DFT results

With TASK on r2SCAN geometries, we obtain for the 4H polytype of SiC (P6₃mc) with arsenic substituted for 2.08% of its carbon atoms (1.0×10²¹ dopants per cm³) (r2SCAN cell dimensions of the dopant-free crystal, periodic neutral dopants, h site 4-fold coordinated by Si, local point group 3m, spin-orbit effects excluded) (remark: not checked against measurements; another form is close in energy, and other methods may prefer it) a number of delocalised electrons contributed per dopant of 1.